DFT results

rev-vdW-DF2 gives Ta(CH3O)(NH)* → Ta(CH3O)* + NH* on the N-terminated ε-TaN(10-11) surface (remark: this method puts whole depositions too far uphill) a ΔE of reaction with adsorbates at infinite separation of 0.22 eV.
r²SCAN predicts that wurtzite GaN with Lu on 8.33% of the cation sites ((0001) film at +2% biaxial strain, one quasi-random Ga44Lu4N48 cell, single domain) (remark: not checked against measurements) has a stiffness tensor element c11 of 297 GPa, a stiffness tensor element c12 of 106 GPa, a stiffness tensor element c13 of 96 GPa, a stiffness tensor element c33 of 303 GPa and a stiffness tensor element c44 of 94 GPa.
LC-ωPBE-D3(BJ)/SMD//B3LYP-D4 gives the aqueous cleavage of the Si-Br bond of SiH2(SiH3)-Br (a cluster model of silicon after a halogen's etch) by HF (3 further explicit waters, etchant at 1 mol/L, associative path) (remark: this method missed its lab check; in ωB97M-V/SMD it lies below a neighboring minimum, so is no barrier from that side) a G(TS1) − ΣG(isolated reactants) at 25 °C (Si–F bond formation and 2 H transfers) of 28.1 kJ/mol.
r²SCAN+rVV10 gives SF6 on an otherwise clean Ti(0001) surface (adsorbed without dissociation, 0.84/nm²) (remark: the slab's magnetism is unchecked; the slab's magnetism is probably much exaggerated; at best metastable, as a reacted form is lower in r2SCAN+rVV10) a minimum nonbonded F(ads)···Ti(surf) distance of 3.32 Å and a maximum change in S–F bond length upon adsorption of 0.010 Å.